protactinium nitride [Fm-3m] | r²SCAN | elastic shear modulus 101 GPa | Young's modulus (Y) 265 GPa | Poisson ratio (ν) 0.31 | calculated density 13.5 g/cm³ | bulk modulus 234 GPa | universal elastic anisotropy index 0.65
BiNbO4 [Pnna] | r²SCAN | elastic shear modulus 34.8 GPa | Young's modulus (Y) 92.2 GPa | Poisson ratio (ν) 0.33 | calculated density 7.24 g/cm³ | bulk modulus 88.3 GPa | universal elastic anisotropy index 0.91; vs lab value: BiNbO4 (phase not stated): density = 7.297 g/cm³ (from XRD lattice parameters)
LaY2Ga6 [P6/mmm] | r²SCAN | elastic shear modulus 61.1 GPa | Young's modulus (Y) 146 GPa | Poisson ratio (ν) 0.19 | calculated density 6.20 g/cm³ | bulk modulus 76.8 GPa | universal elastic anisotropy index 0.14
TaNb12Sn3 [Pmmm] | r²SCAN | elastic shear modulus 65.4 GPa | Young's modulus (Y) 174 GPa | Poisson ratio (ν) 0.33 | calculated density 9.24 g/cm³ | bulk modulus 174 GPa | universal elastic anisotropy index 0.19
YMgInSn [Pmmm] | r²SCAN | elastic shear modulus 30.7 GPa | Young's modulus (Y) 78.3 GPa | Poisson ratio (ν) 0.28 | calculated density 5.94 g/cm³ | bulk modulus 57.5 GPa | universal elastic anisotropy index 0.12
Y2TiSnO7 [Imma] | r²SCAN | elastic shear modulus 106 GPa | Young's modulus (Y) 269 GPa | Poisson ratio (ν) 0.27 | calculated density 5.63 g/cm³ | bulk modulus 193 GPa | universal elastic anisotropy index 0.06
Zr2CoNi3Si4 [P-4m2] | r²SCAN | elastic shear modulus 82.4 GPa | Young's modulus (Y) 215 GPa | Poisson ratio (ν) 0.31 | calculated density 6.52 g/cm³ | bulk modulus 185 GPa | universal elastic anisotropy index 0.72
Ca2Ni6P5 [I4/mmm] | r²SCAN | elastic shear modulus 78.4 GPa | Young's modulus (Y) 198 GPa | Poisson ratio (ν) 0.26 | calculated density 5.56 g/cm³ | bulk modulus 138 GPa | universal elastic anisotropy index 0.18
Ca4AgZn3 [Pmm2] | r²SCAN | elastic shear modulus 14.9 GPa | Young's modulus (Y) 39.4 GPa | Poisson ratio (ν) 0.32 | calculated density 3.65 g/cm³ | bulk modulus 35.3 GPa | universal elastic anisotropy index 0.74
Sc2Ti2C3 [C2/m] | r²SCAN | elastic shear modulus 112 GPa | Young's modulus (Y) 269 GPa | Poisson ratio (ν) 0.20 | calculated density 4.05 g/cm³ | bulk modulus 151 GPa | universal elastic anisotropy index 0.04
Zr3Mn7Fe2 [R-3m] | r²SCAN | elastic shear modulus 70.4 GPa | Young's modulus (Y) 167 GPa | Poisson ratio (ν) 0.19 | calculated density 6.96 g/cm³ | bulk modulus 89.4 GPa | universal elastic anisotropy index 0.04
Ti5TaFe6 [Cmmm] | r²SCAN | elastic shear modulus 88.3 GPa | Young's modulus (Y) 219 GPa | Poisson ratio (ν) 0.24 | calculated density 7.95 g/cm³ | bulk modulus 139 GPa | universal elastic anisotropy index 0.02
Sr2ZrF8 [C2/m] | r²SCAN | elastic shear modulus 32.6 GPa | Young's modulus (Y) 83.3 GPa | Poisson ratio (ν) 0.28 | calculated density 4.71 g/cm³ | bulk modulus 52.9 GPa | universal elastic anisotropy index 4.1
Cu3F8 [P21/c] | r²SCAN | elastic shear modulus 20.2 GPa | Young's modulus (Y) 52.5 GPa | Poisson ratio (ν) 0.30 | calculated density 4.43 g/cm³ | bulk modulus 28.8 GPa | universal elastic anisotropy index 4.9
SrLa2In2 [P4/mbm] | r²SCAN | elastic shear modulus 18.4 GPa | Young's modulus (Y) 47.8 GPa | Poisson ratio (ν) 0.30 | calculated density 5.59 g/cm³ | bulk modulus 39.7 GPa | universal elastic anisotropy index 2.6
BaCuAl2 [R3m] | r²SCAN | elastic shear modulus 28.5 GPa | Young's modulus (Y) 71.6 GPa | Poisson ratio (ν) 0.26 | calculated density 4.24 g/cm³ | bulk modulus 48.3 GPa | universal elastic anisotropy index 0.81